We ran DFT-PBE on NdNiGe (space group Pnma) and found that its ΔE_f is -0.7 eV atom⁻¹.

We ran vdW-DF-cx on ordered Ge0.5Si2.5N4 (space group Pm, No. 6) (biaxially strained by -3.6% in the (001) plane) and found that its electron effective mass is 0.76 m₀.

We ran MS2 on ordered Sn0.5Si0.5O2 (space group C2, No. 5) (uniaxial [001] strain of +1%) (remark: doubtful) and found that its hole effective mass (harmonic mean over directions) is 7.031 m₀.

When sulvanite Cu3NbS4 ([001] axis strained by +2%, remaining dimensions unchanged) is calculated with DFT-r2SCAN, the softest optical mode frequency at q = 0 (negative if unstable) is 75.54 cm^-1.